First-principles data

Crystal, Case, Theory, Remark, Result
Σ51 (772)[1-10] symmetric tilt grain boundary in bcc Nb, -, r2SCAN, may depend on the cell's size, maximum interstitial hole radius (hole center to nearest nucleus) 2.18 Å
amorphous oxide with a metal composition of In:Ga:Zn = 2:1:3, "H atom (of a hydroxyl; nearest O at 0.980 and 2.34 Å; its O has Zn at 2.00 Å (which has 4 O), In at 2.14 Å (5 O), In at 2.15 Å (5 O); H at 1.58 Å) at an O vacancy holding two H (charge +2; as one H on metal and a hydroxyl; the missing O was bonded to 1 In and 3 Zn; nearest metals Zn at 1.7 Å, Zn at 2.2 Å, Zn at 2.2 Å, In at 2.5 Å and Zn at 3.0 Å)", r2SCAN, "such values missed their lab check, which had only other elements; a learned potential made the glass", ²H quadrupole coupling constant C_Q 0.249 MHz; asymmetry η_Q of the quadrupole coupling tensor 0.05
gas-phase reaction BiH2(iBu) → BiH + isobutane, -, transition-state theory on r2SCAN-D4//PBE0-D3(BJ), not checked against measurements; the products need a change of spin, "log10 of the first-order rate coefficient at the high-pressure limit, in s⁻¹, at 200 °C -2.2; log10 of the first-order rate coefficient at the high-pressure limit, in s⁻¹, at 300 °C 0.6; log10 of the first-order rate coefficient at the high-pressure limit, in s⁻¹, at 400 °C 2.5"
amorphous Al2O3 surface at a coverage of 7.2 OH per nm², "Ru atom (bonded to 8 C) of intact adsorbed RuCpEt(CO)2, adsorbed at a surface density of 0.90 × 10¹⁴ per cm²", r2SCAN on r2SCAN+rVV10 geometries, "one small patch, and a learned potential made the glass; the surface is metastable, as it has a lower form", "Bader charge on Ru in the ground state 0.77 e; Ru Bader charge (core-hole state, incl. hole charge) 0.42 e; adsorbate's uptake of Bader electrons in response to core ionisation (overstates the charge transfer) 0.07"